Calculated properties

Si(111), with one F on each top Si atom, etch step (*Si)3SiF + H(g) → (*Si)2SiHF + *Si• (H• breaking the Si-Si back bond), 1.15 nm² cell
functional: rev-vdW-DF2//r2SCAN+rVV10
remark: r2SCAN+rVV10 missed its lab check on barriers; semilocal DFT tends to lower or remove radicals' barriers; the saddle may be that of another motion
intrinsic activation energy (relative to the adsorbed reactant): 0.02 eV
transition state energy with respect to the separated reactants: -0.03 eV
overall barrier (largest rise from any state to a later one): 0.02 eV

clean (100)-oriented TiN surface, surface Ti atom (bonded to 5 N, and to N of the adsorbate; level with the adsorbate-free surface's top heavy atom; one of 3 alike) beside reacted Sn(NMe2)4 (split into C6H18N3Sn (on Ti) and C2H6N (on Ti)), areal coverage of 0.86 per square nanometer
functional: r2SCAN ΔSCF on r2SCAN+rVV10 geometries
remark: its lab check passed, but had no case like this; other products may be lower
Ti 2p3/2 core-level shift with respect to the substrate line: 0.34 eV
Ti 2p3/2 core-level shift excluding final-state screening, relative to the same line of the substrate: 0.45 eV
Ti 2p3/2 XPS shift due to final-state effects, measured from the substrate's own peak: -0.11 eV

single In atom on defective monolayer h-BN (free-standing, 4-atom vacancy: one N and its three first neighbours), adsorption minimum, periodically repeated 68-atom sheet
functional: HSE06+rVV10 on r2SCAN+rVV10 geometries
highest occupied molecular orbital (HOMO) energy with respect to the vacuum on the atom's side of the sheet: -6.39 eV
energy of the lowest unoccupied state referenced to the atom-side vacuum level: -5.42 eV

TaAs in I41md, free-standing 1.72 nm thick (100) film, 10 atomic layers
functional: r2SCAN meta-GGA
remark: this method missed its lab check on elements' work functions
electron work function: 4.79 eV

gas-phase reaction Hf(CH3O)(MeCp)2(CH3) + cyclo[OSiH2OSiH2] → Hf(OSiH2OSiH2OCH3)(MeCp)2(CH3), second reactant: a molecular model of a siloxane ring of two Si; surface modeled: silica
functional: ωB97X-D3(BJ)
r_Hf–O (broken bond, product geometry): 4.16 Å
MBO(Hf···O) for the cleaved bond in the product: 0.00
new Hf–O bond length in the product: 1.99 Å
MBO of the newly formed Hf–O bond in the product: 0.88
new Si–O bond length in the product: 1.65 Å
MBO of the newly formed Si–O bond in the product: 1.14

gas-phase reaction V(O)H3 → V(O)H2 + H
functional: PBE0-D3(BJ)
initial-state V-H bond length for the ligand that is lost: 1.628 Å
total Wiberg-Mayer bond index to the leaving ligand: 0.87
relaxed force constant of the breaking bond: 201 N/m
atoms-in-molecules (AIM) charge on the leaving ligand in the reactant: -0.38 e
electronic bond dissociation energy without fragment relaxation: 213 kJ mol⁻¹

fully dehydroxylated, siloxane-bridged α-quartz SiO2(0001) following uptake of 0.7 HBr/nm² on the clean surface, 1.44 nm^2 surface supercell
functional: r2SCAN+rVV10
remark: a rebuilt layer, which a real surface needn't reach
mean Bader charge of added Br bonded to 1 Si: -0.72 e
⟨d(Br–Si)⟩ for added Br bonded to 1 Si: 2.172 Å

amorphous oxide with a metal composition of In:Ga:Zn = 4:1:1, O atom (bonded to 3 In and 1 Zn; 3.44 Å from the defect) at an O vacancy (charge 0; the missing O was bonded to 3 In; nearest metals In at 1.5 Å, In at 1.9 Å, In at 2.9 Å, In at 3.5 Å and In at 3.7 Å)
functional: LAK on r2SCAN geometries
remark: such values missed their lab check; a learned potential made the glass; the structure isn't a minimum in HSE06
nuclear quadrupole coupling constant C_Q of ¹⁷O: 1.71 MHz

amorphous porous organosilicate (SiCOH) with a 2:3 molar ratio of methyl groups to silicon (Si27C18O45H54 structural model), one HF molecule, at one supercell's bottleneck, with a closest H–O contact of 2.27 Å and its centre 2.59 Å from the nearest atom of the empty host
functional: transition-state theory on r2SCAN+rVV10
remark: not checked against measurements; the glass is a bond-switching model; a lower path may be missing; uncertain by an order of magnitude or more; a real film may be far more permeable
log10 of that cell's dilute-gas permeability in mol/(m s Pa) at 200 °C: -11.2
log10 of that cell's dilute-gas permeability in mol/(m s Pa) at 400 °C: -11.7

surface decomposition of AlCl3F* to AlCl2F* + Cl* on the Al termination of Al3Ti(110)
functional: RPBE//rev-vdW-DF2
remark: this method puts whole depositions too far uphill
ΔE of reaction with adsorbates at infinite separation: -0.41 eV

a free-standing (100) film of 6 cation layers cut from antipolar orthorhombic (Pbca) HfO2, indexed on a 10.0 × 5.2 × 5.0 Å cell, with 2 HCl taken up on each face per 26 Å² cell
functional: r2SCAN+rVV10
remark: not checked against measurements
layer-averaged cation Bader charge (cation layer 1 from the surface, mean of top and bottom): 2.62 e
layer-averaged cation Bader charge (cation layer 2 from the surface, mean of top and bottom): 2.66 e
layer-averaged cation Bader charge (cation layer 3 from the surface, mean of top and bottom): 2.66 e

layered hexagonal (held flat) AlN with Lu on 25% of the cation sites, stress-free, one quasi-random Al36Lu12N48 cell
functional: DFT-LDA
remark: not checked against measurements
E − Ewz: 149.2 meV per formula unit

clean Cu(111), reaction [C4H9S]* + MoO2Cl2 → Cl* + [C4H9S]MoO2Cl at a full inhibitor layer of butanethiol (bound by BuSH → C4H9S* + ½ H2; 6.1 per nm²), less one molecule per cell,, simulation cell cross-section 1.48 nm²
functional: r2SCAN+rVV10
remark: not checked against measurements; the top may be a constrained point on the way into the layer
ETS relative to the separated reactants: -0.72 eV

tetragonal LiPd2Tl in #139, relaxed using the r2SCAN functional
functional: HSE06 + Boltzmann transport with a constant relaxation time
remark: the same calculation in r2SCAN missed its lab check on Hall coefficients for a constant mean free path; the mean Hall coefficient's sign depends on the scattering that is assumed; so anisotropic that a polycrystal's value can lie far from the mean
ordinary Hall coefficient R0 at 295 K in a weak field parallel to a (negative for electron-like carriers): -0.886 ×10⁻¹⁰ m³/C
low-field ordinary Hall coefficient RH at 295 K for B ∥ c: 0.813 ×10⁻¹⁰ m³/C
295 K ordinary Hall coeff. (low field, avg. over directions, − for electrons, + for holes): -0.320 ×10⁻¹⁰ m³/C

gas-phase dissociative electron attachment e⁻ + GeCl3(OEt) → GeCl2(OEt)⁻ + Cl
functional: B2GP-PLYP-D3(BJ)//ωB97X-D3(BJ)
remark: not checked against measurements
minimum energy thermochemically required for the reaction at 0 K: 0.40 eV

dissociation step Al(N(CH3)2)3F(ad) → Al(N(CH3)2)3(ad) + F(ad) on the Al/Ir-terminated IrAl(110) slab
functional: rev-vdW-DF2
remark: this method puts whole depositions too far uphill
ΔE of reaction with adsorbates at infinite separation: 0.47 eV

hydrolytic Si–N scission by the acid H3O⁺(aq) in a Si(NH2)3-NHSi(OH)3 cluster representing silicon nitride, microsolvated by 3 extra waters, 1 mol/L etchant, associative route
functional: ωB97M-V/SMD//B3LYP-D4
remark: this method missed its lab check
E_elec(PC) rel. to isolated reactants: -225.5 kJ mol⁻¹

a-Si3N4 with 4.3 NH2/nm² and 4.3 NH/nm², reaction N-H* + SiH3(NSi2H6) → N-SiH3* + disilazane, simulation cell cross-section 1.16 nm²
functional: rev-vdW-DF2//r2SCAN+rVV10
remark: r2SCAN+rVV10 missed its lab check on barriers; its edge-sharing tetrahedra may be unusually reactive; one patch of a glass that a learned potential made; the slab has a lower form
Ea from the adsorbed state: 0.99 eV
ETS relative to the separated reactants: 0.35 eV

breakdown of SiClCH3 already adsorbed on molybdenum (110) into CH3* and SiCl*
functional: harmonic transition-state theory on RPBE//rev-vdW-DF2
base-10 logarithm of the forward reaction rate constant in s⁻¹ at 200 °C: 8.0
base-10 logarithm of the forward reaction rate constant in s⁻¹ at 300 °C: 8.8
base-10 logarithm of the forward reaction rate constant in s⁻¹ at 400 °C: 9.4
300 °C reverse rate constant per site at unit coverages, log10(k/s⁻¹): 2.4

W_Ti at the 180° (100) domain wall in tetragonal PbTiO3, SrTiO3-clamped a and b axes, net charge +2 on the defect, crystal coordinates (0.5, 0.5, 0.5) in the non-polar parent cell, defect density on the wall 1 per 65 Å², wall moving as a whole flat front
functional: r2SCAN+rVV10
remark: not checked against measurements
pristine-wall migration barrier for the same area of wall: 0.317 eV

AlSb, interstitial boron atom
functional: HSE06 hybrid DFT
d_min(B–Al), q = -1: 2.10 Å

chd adsorbed on Al-terminated γ-TiAl(110), chd: 1,3-cyclohexadiene
functional: rev-vdW-DF2
remark: this method missed its lab check
Ead (negative = bound): -0.65 eV
energy of formation from CH4(g) and H2(g): 5.90 eV

gaseous SiBr2I⁺, singlet, cation of: dibromoiodosilyl radical
functional: ωB97X-D3(BJ)
Si–Br distance (center to ligand): 2.109 Å
d(Si–I): 2.302 Å
θ_Br-Si-Br: 118 °
angle between the Si–Br and Si–I bonds: 121 °

t-ZrO2, substitutional cerium impurity at the zirconium site
functional: DD-RSH-CAM
remark: less sure for a partly filled d or f shell; not checked against measurements
acceptor ionization energy (0/1−): 4.34 eV
(0/1−) CTL below the CBM: 2.33 eV

cubic ZrN in #225, stretched along [100], otherwise unconstrained
functional: r2SCAN meta-GGA
remark: past the first instability in r2SCAN
minimum phonon frequency over q-points commensurate with a small supercell at a tensile strain of 10% (excluding acoustic modes at Γ, imaginary given as negative): -1.82 THz

amorphous oxide with a metal composition of In:Ga:Zn = 1:1:2, O atom (bonded to 2 In and 2 Zn; 3.83 Å from the defect) at an O vacancy (charge 0; the missing O was bonded to 1 In, 1 Ga and 2 Zn; nearest metals Zn at 1.6 Å, In at 1.9 Å, Zn at 2.3 Å, Ga at 2.5 Å and Zn at 3.2 Å)
functional: LAK on r2SCAN geometries
remark: such values missed their lab check; a learned potential made the glass; it may ionize in a larger cell; includes a lasting rearrangement of the glass
nuclear quadrupole coupling constant C_Q of ¹⁷O: -2.02 MHz

RuH(PF3)3 adsorbed on the Ru (0001) facet
functional: RPBE//rev-vdW-DF2
remark: the same calculation in rev-vdW-DF2 missed its lab check; some starts fell apart, so it may be short-lived
formation energy (reference phases: Ru(s), HF(g), PH3(g), H2(g)): -5.15 eV

InGaZnO4 with an amorphous structure, O atom (bonded to 3 In and 1 Zn; 2.52 Å from the defect) at an O vacancy holding one H (charge -1; as H on metal; the missing O was bonded to 2 In, 1 Ga and 1 Zn; nearest metals In at 2.1 Å, Ga at 2.1 Å, Zn at 2.2 Å, In at 2.3 Å and Zn at 3.3 Å)
functional: LAK on r2SCAN geometries
remark: such values missed their lab check; a learned potential made the glass; it may ionize in a larger cell; metals trap two of the electrons, and in HSE06 such forms are almost never as stable as charge +1; the sign means little, as η is near 1
nuclear quadrupole coupling constant C_Q of ¹⁷O: 1.02 MHz

amorphous In-Zn-O with In:Zn = 2:1, O atom (bonded to 5 In at 2.23 to 2.43 Å), quenched, defect-free, sample ID 2
functional: HSE06 on r2SCAN geometries
remark: such values missed their lab check; a learned potential made the glass
nuclear quadrupole coupling constant C_Q of ¹⁷O: 3.07 MHz

bixbyite In2O3 in #206, interstitial ruthenium diffusion, path: the lowest for long-range travel, charge +2
functional: r2SCAN meta-GGA
remark: a change of spin could lower the barrier; a rival form or path lies close; the supercell may bias an open shell's anisotropy; a doubtful electronic state; not checked against measurements
Em(ΔV/V0 = -1.5%, hydrostatic strain): 2.353 eV
Em(ΔV/V0 = +1.5%, hydrostatic strain): 2.052 eV
Em at -2% biaxial (001) in-plane strain, most favourable orientation: 2.301 eV
Em at +2% biaxial (001) in-plane strain, most favourable orientation: 1.865 eV
migration energy at -1% strain under uniaxial stress along [110], most favorable orientation: 2.176 eV
migration energy at +1% strain under uniaxial stress along [110], most favorable orientation: 2.115 eV

a Si dangling bond (backed by three C) with added F near the interface of SiO2 on 4H-SiC(11-20), 0.8 Å into the 4H-SiC from interface 1
functional: HSE06 hybrid DFT
remark: one site in one model; the site was built around H, so may be tight; a lower structure may be missing; not checked against measurements
binding energy (positive if bound) relative to interstitial F 5.7 Å into the 4H-SiC (Fermi level at the VBM of 4H-SiC): 5.34 eV
binding energy (positive if bound) relative to interstitial F 5.7 Å into the 4H-SiC (Fermi level at mid-gap of 4H-SiC): 6.67 eV
binding energy (positive if bound) relative to interstitial F 5.7 Å into the 4H-SiC (Fermi level at the CBM of 4H-SiC): 4.80 eV

4H-SiC, defect pair of a silicon monovacancy and a substitutional titanium impurity at the silicon site, 4H polytype, charge -3, spin 1/2, on the hexagonal site of Si and the quasi-cubic site of Si, about C1 symmetry, nucleus: Si with 4 C at 1.83 to 1.90 Å, 1.83 Å from the atom with the most spin
functional: r2SCAN on HSE06 geometries
remark: the isotropic part lacks core polarization
Si-29 contact hyperfine constant: 30.2 MHz
²⁹Si dipolar hyperfine coupling T (A∥ = a_iso + 2T): 0.63 MHz